Simulation summary

crystal  system  theory  remark  result
bare Ru(0001)  reaction Ru(tmm)(CO)3 → Ru(tmm)(CO)2* + CO* (Ru(tmm)(CO)3 = tricarbonyl(trimethylenemethane)ruthenium) at a full inhibitor layer of acetylacetone (enol) (bound by Hacac → C5H7O2* + ½ H2; 2.5 per nm²), less one molecule per cell,, 1.57 nm² cell  rev-vdW-DF2//r²SCAN+rVV10  not checked against measurements  E(adsorbed products) − E(separated reactants) -2.31 eV
the reaction CH3OH* → CH3O* + H* on Mo(110) precovered with 7.1 F per nm²  1.12 nm² cell  r²SCAN+rVV10//rev-vdW-DF2  not checked against measurements  reaction energy E_rxn, non-interacting separate adsorbates -1.23 eV
SiOCH, modeled as methylated amorphous SiO2 with 2.8 Si-CH3 and 1.4 OH per nm²  reaction O-H* + SiH3(nBu) → O-SiH2(nBu)* + H2 (SiH3(nBu) = butylsilane), 1.45 nm² supercell  rev-vdW-DF2//r²SCAN+rVV10  not checked against measurements; one patch of a glass that a learned potential made; the slab may have a lower form  E(adsorbed products) − E(separated reactants) -1.32 eV; overall reaction energy, separated reactants to separated products -1.26 eV; E_des of the gaseous product 0.06 eV
Si(001)-(2×1):H surface, apart from the reacting sites  reaction H* + Br* → HBr(g) (recombinative desorption) at neighbouring atoms of two dimers in one row (Si-H and Ge-Br), 2.36 nm² surface cell  r²SCAN+rVV10  not checked against measurements  energy of reaction to the separated products 2.87 eV
the reaction Ir(acac)2* → Ir(acac)* + acac* on Ir(211)  acac: acetylacetonate  rev-vdW-DF2  this method puts whole depositions too far uphill  reaction energy E_rxn, non-interacting separate adsorbates -0.45 eV
reaction Rh(Cp)* → Rh* + (Cp)* on Rh(111)  -  rev-vdW-DF2  this method puts whole depositions too far uphill  reaction energy E_rxn, non-interacting separate adsorbates 0.07 eV
dimerized Si(100)-(2×1) with one terminal Si-Cl bond per dimer atom  etch step (*Si)2(*SiCl)SiCl + HCl(g) → (*Si)2SiCl2 + *SiHCl (HCl breaking the Si-Si dimer bond; doped with P; P in place of a subsurface Si, two bonds from the site), 1.18 nm² surface cell  RPBE//r²SCAN+rVV10  not checked against measurements; a state is metallic, and so sensitive to the k-mesh; for very heavy doping, and the dopant's effect is uncertain by about 0.1 eV  ΔE (separated reactants → product) 0.88 eV
reaction NH2* + O* → NH* + OH* on the Pt(111) surface  -  optB88-vdW//rev-vdW-DF2  not checked against measurements  reaction energy E_rxn, non-interacting separate adsorbates -0.05 eV
reaction Sc(Me-amd)(Cp)* → Sc(Cp)* + Me-amd* on Al/Sc-terminated Al3Sc(111)  Me-amd: N,N'-dimethylacetamidinate  optB88-vdW//rev-vdW-DF2  this method puts whole depositions too far uphill  reaction energy E_rxn, non-interacting separate adsorbates 0.62 eV
clean TiN(100)  reaction RuO4 → RuO3* + O* at a full inhibitor layer of ethanol (bound by EtOH → C2H5O* + ½ H2; 6.7 per nm²), 1.78 nm² supercell  rev-vdW-DF2//r²SCAN+rVV10  not checked against measurements; a surface atom is drawn up, over an unknown barrier  E(adsorbed products) − E(separated reactants) -2.62 eV
Cu (111), bare  reaction EtI → C2H4I* + H* (by C-H scission; EtI = iodoethane), 0.88 nm² supercell  r²SCAN+rVV10  not checked against measurements  ΔE_rxn (separated reactants → adsorbed products, surface annealed) -0.34 eV
W (110), bare  reaction HfCp(NMe2)3 → C11H22HfN3* + H* (by C-H scission; HfCp(NMe2)3 = (cyclopentadienyl)tris(dimethylamido)hafnium) at a full inhibitor layer of methanethiol (bound by MeSH → CH3S* + ½ H2; 8.1 per nm²), 1.48 nm² supercell  optB88-vdW//r²SCAN+rVV10  not checked against measurements; a product has no bond to the surface, and might desorb  E(adsorbed products) − E(separated reactants) 1.22 eV
(0001) surface of wurtzite CoO bearing 5.7 bridging OH groups per square nanometre, representing cobalt native oxide  reaction O-H* + Hf(NMe2)4 → O-Hf(NMe2)3* + HNMe2 (Hf(NMe2)4 = tetrakis(dimethylamido)hafnium) at a full inhibitor layer of acetylacetone (enol) (bound by Hacac + OH* → C5H7O2* + H2O; 2.8 per nm²), 1.40 nm² supercell  r²SCAN+rVV10  not checked against measurements  E(adsorbed products) − E(separated reactants) 0.20 eV; overall reaction energy, separated reactants to separated products 0.48 eV
Ta(NH2)(HI)I* → Ta(NH2)I* + HI* on the N-terminated ε-TaN(10-11) surface  -  rev-vdW-DF2  this method puts whole depositions too far uphill  reaction energy E_rxn, non-interacting separate adsorbates -0.41 eV
reaction Al(CH3)(Cp)* → Al(Cp)* + CH3* on Al/Co-terminated CoAl(110)  -  RPBE//rev-vdW-DF2  this method puts whole depositions too far uphill  reaction energy E_rxn, non-interacting separate adsorbates -0.19 eV
hydroxylated anatase TiO2(001), with 4.7 terminal OH per nm²  etch step *Ti + *OH + HF(g) + NH3(g) → *Ti-F + H2O(g) + NH3(g) (HF turning OH into H2O, with NH3 as the proton's relay), 1.28 nm² surface cell  ωB97M-V//r²SCAN+rVV10  not checked against measurements  overall reaction energy, separated reactants to separated products -0.42 eV; reaction energy from the separated reactants to the separated products, at the best site found -0.46 eV
splitting of SiH2N(CH3)2* into N(CH3)2* and SiH2* on the silicon-terminated (021) face of ZrSi2 (c the shortest axis, b the longest)  -  r²SCAN+rVV10//rev-vdW-DF2  not checked against measurements  reaction energy E_rxn, non-interacting separate adsorbates -0.72 eV